When the (10-2) surface of Mg3Zn5Pt4O16 in P2 is calculated with r2SCAN meta-GGA (remark: may be polar), the surface energy per unit area is 1.86 J/m^2. When CaNdNiTaO6 in P21 is calculated with r2SCAN+U, the crystallographic density Dx is 7.14 g/cm^3 and the energy relative to competing phases is -12 meV per atom. We ran r2SCAN meta-GGA on Al6Fe6Ca in Immm and found that its largest atomic magnetic moment is 2.31 Bohr magnetons, its μ0M is 0.75 T, its abs(P(EF)) is 8 % and its E(lowest non-FM order) − E(FM) is 11 meV per magnetic atom. When TaAlO4 (alumotantite, Pbcn) is measured, the density is 7.47 g/cm³. We ran HSE06 hybrid DFT on TaAlO4 in I41md and found that its calculated Eg^dir is 4.35 eV, its crystallographic density Dx is 7.32 g/cm^3 and its energy relative to competing phases is 52 meV per atom. When CdPbS2 in R-3m is calculated with r2SCAN+rVV10, the formation energy per atom is -0.69 eV/atom. When Sr2Hf7C7O2 in I4/mmm is calculated with r2SCAN meta-GGA, the mean atomic volume is 13.5 A^3/atom. We ran a search for surface states (r2SCAN) on AlSiCN in Pca21 (remark: may differ on a face or cut of like energy) and found that its calculated band gap at the surface is 2.20 eV. We ran r2SCAN meta-GGA on Fe3MoB4 in Pmmn and found that its formation energy per atom is -0.30 eV/atom. When TaCu2O4Cl in P-1 is calculated with r2SCAN+U+rVV10, the mean atomic volume is 12.8 A^3/atom. When Mn2Fe2Rh5Hg3 in I-4m2 is calculated with r2SCAN meta-GGA, the mean atomic volume is 16.1 A^3/atom. When La2NH3 in Pn-3m is calculated with HSE06 hybrid DFT, the calculated Eg^dir is 1.12 eV, the calculated band gap in the presence of spin-orbit coupling is 1.05 eV, the crystallographic density Dx is 5.32 g/cm^3 and the energy relative to competing phases is 105 meV per atom. We ran r2SCAN+rVV10 on Cu6Sn2SiS9 in C2 and found that its calculated band gap is 0.22 eV. When H6O12N4 in P-1 (element: N) is calculated with r2SCAN, initial state alone, the average nitrogen 1s XPS binding energy (initial-state estimate) is 401.24 eV and the largest initial-state N 1s core-level shift between any two sites is 0.97 eV. When the (011) surface of Hf3Au4Sn4 in Pmn21 is calculated with r2SCAN meta-GGA, the surface energy per unit area is 1.01 J/m^2. When CsKSn2O3 in R-3m is calculated with HSE06 hybrid DFT, the mean atomic volume is 24.1 A^3/atom. When NaSb2F9 in P3c1 is calculated with r2SCAN+rVV10, the mean atomic volume is 15.6 A^3/atom. We ran r2SCAN meta-GGA on AlZn2LiTe4 in I-42m and found that its crystallographic density Dx is 4.80 g/cm^3, its energy relative to competing phases is 8 meV per atom and its atomization energy per atom is 2.85 eV/atom. When Ag2GeTe3 in Cc is calculated with r2SCAN+rVV10, the bulk modulus B0 is 32 GPa. When Ta2LiS6 in P-31m is calculated with r2SCAN+D4, the G-modulus is 17 GPa and the elastic modulus is 43 GPa. When Ga2Ti2O in R-3m is calculated with r2SCAN meta-GGA, the mean atomic volume is 13.7 A^3/atom. We ran r2SCAN meta-GGA on the (110) surface of Bi12RhTa2ReO28 in P1 (remark: perhaps lowered by a distortion) and found that its surface energy per unit area is 0.56 J/m^2. We ran r2SCAN+rVV10 on GaBrCl2 in Fddd and found that its average electron effective mass is 1.41 m_e. When the (011) surface of LaY3Hf2Ta2N10 in Amm2 is calculated with r2SCAN meta-GGA, the surface energy per unit area is 1.65 J/m^2. We ran r2SCAN+rVV10 on OsErHoB6 in Pbam and found that its bulk modulus B0 is 228 GPa.